Calculations on ScGaAl2N4 in P4mm (uniaxial strain ∥ [100]: -1%) with DFT (PBE) yield an energy relative to the unstrained cell of 1.265 meV/atom and a uniaxial stress, positive in tension of -4.087 GPa. Calculations on Cs2Sn2Cl3I3 in P-4m2 with MACE-MPA-0 (machine-learned potential) yield an energy of formation of -1.30 eV/atom. With DFT-LDA, we obtain for PCl3 in P63 (remark: doubtful) a mean electron mass of 1.19 m_e. Calculations on Ge with r2SCAN meta-GGA yield a bulk modulus of 72 GPa. As measured, it has a bulk modulus of 77.2 GPa (diamond, 298 K). Calculations on B1 YN with DFT (PBEsol) yield a shear modulus (Hill average) of 128.9 GPa, a Young's modulus (Hill average) of 309.0 GPa, an elastic constant C11 of 348.5 GPa, an elastic constant C12 of 82.27 GPa, an elastic constant C44 of 126.1 GPa and a Poisson's ratio (Hill average) of 0.199. Calculations on HfW2O6 in C2 with DFT (PBEsol) yield a volume of 13.7 Å³/atom. With PET-OMat-S (machine-learned potential), we obtain for HfZrO4 in P21/m (+1% uniaxial strain along [100], other dimensions held) an energy relative to the unstrained cell of 0.924 meV/atom and a uniaxial stress, positive in tension of 2.539 GPa. Calculations on tetragonal MoGe2 (under biaxial strain of -0.5% in the (001) plane) with DFT (PBEsol) yield a strain normal to the (001) plane of 0.248 %.